Computed values

[r2SCAN+rVV10 on r2SCAN geometries] an extra Ge atom in amorphous Si3N4, Fermi level at mid-gap (remark: not checked against measurements; a learned potential made the glass; no lower charge was tried; the guest binds to a flaw of the glass in some cells): preferred charge state = 0.00 e
[r2SCAN+rVV10] a-SiO2 slab with 4.1 surface OH per nm², reaction O-[C3H9Si]* + RuCpEt(CO)2 → O-Ru(C5H5)(CO)2* + [C3H9Si]Et (RuCpEt(CO)2 = dicarbonyl(cyclopentadienyl)(ethyl)ruthenium) at a full inhibitor layer of (dimethylamino)trimethylsilane (bound by SiMe3(NMe2) + H* → SiC3H9* + C2H7N; 2.8 per nm²), less one molecule per cell,, 1.45 nm² periodic slab model (remark: not checked against measurements; from a constrained structure, not a true saddle; one patch of a glass that a learned potential made; the slab has a lower form): transition-state energy relative to the separated reactants = 4.25 eV, transition-state energy relative to the adsorbed state = 4.95 eV
[r2SCAN meta-GGA] L12 Al3Lu (space group Pm-3m) (remark: not checked against measurements): electron-phonon mass enhancement parameter λ = 0.238, transport e-ph coupling strength λtr = 0.242, logarithmic average phonon frequency ω_log = 23.6 meV
[transition-state theory on r2SCAN+rVV10] Ge(110)-Cl surface, reaction GeH4(g) + Cl* → H* + GeH3Cl(g) (exchange with a surface group; the two bonds swap partners) at a surface Ge atom, 1.36 nm² simulation cell (remark: not checked against measurements; includes the strain of a crowded layer): log rate (base 10, s⁻¹ per free site) with the gas at 1 Torr as the initial state, at 300 °C = -12.7, log rate (base 10, s⁻¹ per free site) with the gas at 1 Torr as the initial state, at 400 °C = -10.4, log rate (base 10, s⁻¹ per free site) with the gas at 1 Torr as the initial state, at 500 °C = -8.7, log10 of the rate constant in s⁻¹ from the adsorbed state at 300 °C = -5.8, log10 of the rate constant in s⁻¹ from the adsorbed state at 400 °C = -3.4
[DFT (PBEsol)] RhSi (space group Pnma), randomly placed Si vacancies, 3.0 per 100 lattice sites, or 6% of the Si sites: crystallographic density Dx = 8.09 g cm⁻³, volume change relative to the perfect crystal with the same number of lattice sites (uncertainty at least 0.5 percentage points) = -1.8 %
[HSE06 ΔSCF on r2SCAN geometries] am-Ga2O3, Ga atom (neighbours O at 1.89, 1.91, 2.03 and 2.06 Å; H at 1.52 Å; nearest metal Ga at 2.84 Å; 1.52 Å from the defect) at an O vacancy holding one H (charge -1; as H on metal; the missing O was bonded to 3 Ga; nearest metals Ga at 1.6 Å, Ga at 1.6 Å, Ga at 2.1 Å, Ga at 3.3 Å and Ga at 3.4 Å) (remark: not checked against measurements; a learned potential made the glass; metals trap two of the electrons, and in HSE06 such forms are almost never as stable as charge +1; without the cell's charged background, about 0.2 eV higher per unit of positive charge): Ga 2p BE shift vs. mean Ga BE of the defect-free film = -0.35 eV
[PBE0-D3(BJ)//ωB97X-D3(BJ)] gas-phase dissociative electron attachment e⁻ + SbMe2(iPr) → SbMe(iPr) + CH3⁻ (remark: not checked against measurements): thermochemical reaction threshold ΔE(0 K) = 2.56 eV
[HSE06+D3(BJ)//r2SCAN+rVV10] Ta_4 cluster on an h-BN monolayer, without surface reaction (remark: the same calculation in r2SCAN+rVV10 missed its lab check): energy of the heaped or upright form less the flat-lying form = 0.09 eV
[harmonic transition-state theory on r2SCAN+rVV10//rev-vdW-DF2] the reaction CHC* → C2* + H* on Co/Si-terminated CoSi(100) precovered with 13.7 Si per nm², 1.17 nm² cell (remark: the same calculation in rev-vdW-DF2 missed its lab check on clean surfaces' barriers; the slab's lower magnetic state isn't used): log10 of the forward rate constant in s⁻¹ at 200 °C = -7.0, log10 of the forward rate constant in s⁻¹ at 300 °C = -3.4, log10 of the forward rate constant in s⁻¹ at 400 °C = -0.9
[r2SCAN+rVV10] polar orthorhombic (Pca21) ZrO2 with Sc on 3.12% of the cation sites and F on 1.56% of the anion sites, stress-free, one quasi-random Zr31ScO63F cell, single domain, axis 1 the long one and 3 along the polarization as counted from fluorite (remark: not checked against measurements): 33 component of the piezoelectric stress tensor e = -1.58 C/m2, 31 component of the piezoelectric stress tensor e = -1.63 C/m2, 32 component of the piezoelectric stress tensor e = -1.85 C/m2, 15 component of the piezoelectric stress tensor e = -0.26 C/m2, 24 component of the piezoelectric stress tensor e = 0.70 C/m2
[r2SCAN+rVV10] Zr(NMe2)4 adsorbed on Mo(110), with half a layer of O in threefold hollows (2×1), molecular adsorbate, areal density 0.89 nm⁻² (remark: partly dissociated, with a bond stretched by over 18%): surface distortion energy = 0.76 eV, adsorbate distortion energy = 2.76 eV, ΔE_int of the deformed adsorbate and slab = -6.90 eV, nonlocal vdW term of the adsorption energy = -1.37 eV
[rev-vdW-DF2] CH3NC(CH3)NCH adsorbed on Al/Co-terminated CoAl(110): nearest-neighbour C_ads–Co_surf distance = 1.90 angstrom, nearest-neighbour C_ads–Al_surf distance = 2.40 angstrom, nearest-neighbour N_ads–Co_surf distance = 1.96 angstrom, nearest-neighbour N_ads–Al_surf distance = 2.02 angstrom, longest C–N bond in the adsorbed species = 1.46 angstrom, C–C bond length in the adsorbate = 1.49 angstrom
[r2SCAN meta-GGA] amorphous In-Ga-Zn oxide (In:Ga:Zn = 3:1:2), O atom (bonded to 2 In and 2 Zn; 2.93 Å from the defect) at an O vacancy (charge 0; the missing O was bonded to 4 In; nearest metals In at 1.7 Å, In at 2.1 Å, In at 2.2 Å, In at 2.4 Å and Ga at 3.4 Å) (remark: such values missed their lab check; a learned potential made the glass; includes a lasting rearrangement of the glass): ¹⁷O NMR quadrupolar coupling parameter C_Q = -2.30 MHz, η (EFG) = 0.58
[HSE06-D3(BJ)//r2SCAN+rVV10] H-terminated Si0.5Ge0.5(100)-(2×1) surface with one H per dimer atom, etch step (*Ge)GeF3 + HF(g) + H2O(g) → *GeH + GeF4(g) + H2O(g) (HF breaking the last Ge-Ge back bond, with H2O as the proton's relay; once the site has reacted with 2 HF), in-plane supercell area: 1.22 nm2 (remark: not checked against measurements; one random arrangement of the alloy): co-adsorption energy of both molecules before reaction (negative if bound) = -0.89 eV, overall reaction energy, separated reactants to separated products = 0.53 eV, energy change from the separated reactants to the products as adsorbed, desorption not included = 0.46 eV, total desorption energy of both gaseous products = 0.06 eV
[PBE0-D3(BJ)//ωB97X-D3(BJ)] gaseous W(CO)2(PH3)⁺, doublet, cation of: dicarbonyl(phosphine)tungsten (remark: a ground state's spin is unsure): electronic energy difference E(quartet) − E(doublet) = 0.18 eV
[PBEsol on r2SCAN+rVV10 geometries] a shorted capacitor of wurtzite AlN (0001) between NbO2-ended SrNbO3(001) electrodes, 8 cation planes thick, cubic perovskite SrNbO3 strained to fit the film, abrupt single-domain model (remark: not checked against measurements; the electrode is strained by up to 5.7%; an electrode reconstructed): normal component of the electric field within the film (negative if directed against the polarisation) = -2.0 MV/cm
[one-shot HSE06 on r2SCAN+rVV10 orbitals and geometries] m-Hf0.5Zr0.5O2 (110) slab in vacuum (P21/c, 8 cation layers), alternating Hf and Zr planes, 3 O replaced by NH per 38 Å² cell on each surface (remark: not checked against measurements; sensitive to the arrangement of H; the k-mesh can miss a band edge): E_vac − E_CBM(bulk) averaged over both faces = 0.64 eV
[PBE0-D3(BJ)//ωB97X-D3(BJ)] gaseous Cr(CO)3, name: tricarbonylchromium (remark: a ground state's spin is unsure): singlet–quintet electronic energy gap, E(singlet) − E(quintet) = 0.20 eV, ΔE_elec(triplet − quintet) = 0.37 eV
[DFT (PBEsol)] fluorite-type CoSi2 (space group Fm-3m), Be on Co's site (remark: not checked against measurements): triply degenerate eigenvalue of the elastic dipole tensor (> 0 for dilatation of the crystal) = -0.5 eV
[r2SCAN+rVV10] TiN (100), bare, bis(ethylcyclopentadienyl)ruthenium adsorbed on a full inhibitor layer of pyrrole (bound by pyrrole → C4H4N* + ½ H2; 3.9 per nm²), 1.78 nm² periodic slab model (remark: not checked against measurements; the inhibitors move aside, over an unknown barrier): non-dissociative adsorption energy (negative if bound) = -0.50 eV
[r2SCAN on r2SCAN+rVV10 geometries] free-standing (211) slab of antipolar orthorhombic (Pbca) ZrO2 with 5 cation layers, indices based on a 10.1 × 5.3 × 5.1 Å unit cell, -1.5% in-plane biaxial strain, no adsorbates (remark: not checked against measurements): surface energy γ (mean of both faces, relative to the equally strained crystal) = 1.17 J/m^2, energy difference ΔE relative to the undeformed monoclinic (P21/c) bulk crystal = 386.6 meV per cation, ΔE_bulk of the parent crystal at the same strain vs. the strain-free m-phase (P21/c) = 65.3 meV per cation, unsigned vacuum potential jump ΔV_vac between opposite faces = 0.00 eV
[scalar-relativistic r2SCAN] free pair of neutral chromium and krypton atoms, lowest electronic state found, head-on collision, vs. center-of-mass energy (remark: not checked against measurements): distance of closest approach at 1 eV = 2.257 angstrom, distance of closest approach at 3 eV = 1.967 angstrom, distance of closest approach at 10 eV = 1.643 angstrom, distance of closest approach at 30 eV = 1.350 angstrom, distance of closest approach at 100 eV = 1.051 angstrom, distance of closest approach at 300 eV = 0.806 angstrom
[ωB97X-D3(BJ)] product complex of the gas-phase silylation Ta((CH3)3CN)(N(CH3)2)3 + Si2H6 → Ta((CH3)3CN)(N(CH3)2)2(SiH3) + SiH3N(CH3)2, S = 0: distance between the Ta and N atoms whose bond is broken in the reaction = 2.40 angstrom, Mayer bond index of the Ta-N bond that the reaction cleaves = 0.30, distance between the two Si atoms of the breaking bond = 3.62 angstrom, Mayer BO for the Si-Si bond that undergoes cleavage = 0.03, d(Ta–Si) for the bond formed by the reaction = 2.66 angstrom, MBO(Ta–Si) for the bond formed during the reaction = 0.96
[rev-vdW-DF2] reaction NiCp(NO)* → Ni(NO)* + (Cp)* on Ni/Si-terminated NiSi(111) (remark: this method puts whole depositions too far uphill): reaction energy with each species adsorbed separately = -0.54 eV